First-principles data

NaIO2H2 in Cmcm by PBEsol (remark: doubtful) -> hole mass (harmonic mean over directions) 1.042 m_e